Computed values

| Formula | Case | Method | Remark | Energy with respect to 0.5 rock-salt MgO + 0.5 wurtzite ZnO [meV per formula unit] |
|---|---|---|---|---|
| rs-MgO (16-f.u. supercell, 8 Mg replaced with Zn) | disorder modeled by one quasirandom supercell at zero stress | HSE06 on r²SCAN+rVV10 geometries | not checked against measurements | 127.8 |